DFT results

Zr6Pt7Al16(110) (Fm-3m), Zr2Pt3Al8-terminated, with 2 Al beneath and, on the other side, terminated by 2 Al, with 2 Zr beneath by r²SCAN -> mean surface excess energy per unit area 1.81 J m-2, average tensile surface stress (τ11 + τ22)/2 2.5 N/m
rutile SnO2, diffusion of interstitial N, +3 charge state by CCSD(T) embedded in RPA+ (remark: this method missed its lab check) -> migration energy along the [0 0 1] direction 0.60 eV
Ba2BiO4(001) (P1), O-terminated, with O, 2 Ba and 2 O beneath, from the bulk band edges by HSE06 -> IP 2.7 eV
ZnGeAsP (Cc), Al on Zn's site by HSE06 -> trap level Et − Ev (+/0) 1.59 eV, trap depth Ec − Et (+/0) 0.02 eV
Ag2BiS3(-111) (P-1), AgBi-terminated, with 2 S beneath by r²SCAN -> vacuum work function 4.6 eV
orthorhombic MgGeN2, Sb incorporated on the Ge sublattice (Sb_Ge), growth conditions giving the lowest defect formation energy by r2SCAN with HSE06 band edges -> defect formation energy at the valence band maximum (q = +1) -0.03 eV, defect formation energy at the valence band maximum (q = -1) 7.34 eV
SnTaO3 (C2), S on O's site, site 4c at 0.15 0.63 0.34 by HSE06 -> trap level Et − Ev (2+/+) 0.06 eV, trap depth Ec − Et (2+/+) 0.00 eV, trap level Et − Ev (+/0) 0.06 eV, trap depth Ec − Et (+/0) 0.00 eV
C11H10Cl2CuIN2S2(010) (P-1), H-terminated, with S, C and CHS beneath by r2SCAN+rVV10 -> directionally averaged tensile surface stress 0.1 N/m
zinc-blende ZnS (F-43m), interstitial H by r2SCAN with HSE06 band edges -> 300 K emission peak width (FWHM) for capture of a VBM hole by the -1 charge state 0.48 eV
α-quartz SiO2, Ga incorporated on the Si sublattice (Ga_Si) by HSE06 (remark: further charges may be stable) -> zero-phonon line for electron capture in charge state 0 6.38 eV, relaxation energy for electron capture in charge state 0 1.55 eV, ⟨ħω⟩ (e⁻ capture, initial q = 0) 83 meV, lower-bound Huang-Rhys factor for capture of an electron by the defect with charge 0 18.8, classical electron capture barrier ΔEb (initial charge 0) 3.77 eV, vertical emission energy for radiative electron capture by the 0 state 4.83 eV
w-AlN, Mg–Zr defect pair (Mg_Al–Zr_Al) by PBE0 -> E_bind (energy cost of separating the pair) for Mg_Al^0 + Zr_Al^+ -> (Mg_Al-Zr_Al)^+ 0.18 eV, E_bind (energy cost of separating the pair) for Mg_Al^- + Zr_Al^+ -> (Mg_Al-Zr_Al)^0 0.62 eV, E_bind (energy cost of separating the pair) for Mg_Al^- + Zr_Al^0 -> (Mg_Al-Zr_Al)^- 0.16 eV
Sc6MoO12 (R-3), Mg incorporated on the Sc sublattice (Mg_Sc) by r2SCAN with HSE06 band edges -> trap level Et − Ev (2+/+) 0.82 eV, trap depth Ec − Et (2+/+) 2.98 eV, trap level Et − Ev (+/-) 0.98 eV, trap depth Ec − Et (+/-) 2.82 eV
NaPrTe2 (Fd-3m), vanadium incorporated on the Pr sublattice by r2SCAN+rVV10 with HSE06 band edges (remark: 4f levels left out) -> trap level Et − Ev (+/0) 0.10 eV, trap depth Ec − Et (+/0) 1.53 eV, trap level Et − Ev (0/-) 0.79 eV, trap depth Ec − Et (0/-) 0.83 eV
monoclinic ZrO2, Hf–F defect pair (Hf_Zr–F_i) by PBE0 (remark: Hf_Zr–F_i(+1) can rearrange into a lower defect; Hf_Zr–F_i can rearrange into a lower defect) -> trap level Et − Ev (+/0) 1.04 eV
HfRh4Al3(11-20) (R-3m), HfRh4Al3-terminated, with HfRh4Al3 beneath by r²SCAN -> directionally averaged tensile surface stress 4.5 N/m
K2Na2IrO4(10-2) (P2_1/c), K-terminated, with Na beneath, from the bulk band edges by HSE06 -> CBM depth below vacuum 1.0 eV